DFT results

- LiI (Fm-3m), no spin: r²SCAN+rVV10 density 4.19 g/cm³, cohesive energy 2.90 eV/atom; vs measured: LiI (Fm-3m): density = 4.1 g/cm³, cohesive energy = 128 kcal/mol
- Rb2MnBr5 (P4/mmm): PET-OMat, harmonic (on a structure that the potential relaxed and DFT didn't) lowest optical phonon at Γ (negative if imaginary) by a learned potential 25 cm⁻¹, highest phonon at Γ without the LO shift by a learned potential 239 cm⁻¹, lowest phonon among the waves that double the cell (negative if imaginary) by a learned potential 6 cm⁻¹, most imaginary phonon (negative, or 0 if there is none) by a learned potential 0 cm⁻¹, top of the phonon spectrum by a learned potential 250 cm⁻¹, mean phonon frequency by a learned potential 84 cm⁻¹